- Ba(NH2)2 (C2/m): derived from G0W0 with the Bethe-Salpeter equation (from r2SCAN) calculated mismatch between the optical gap and 3.9 eV 0.20 eV
- CaK₂O₄Sn (C2/m): derived from G0W0 with the Bethe-Salpeter equation (from r2SCAN) calculated mismatch between the optical gap and 3.9 eV 0.28 eV
- perovskite CsCaH3 (Pm-3m): derived from G0W0 with the Bethe-Salpeter equation (from r2SCAN) calculated mismatch between the optical gap and 3.9 eV 1.39 eV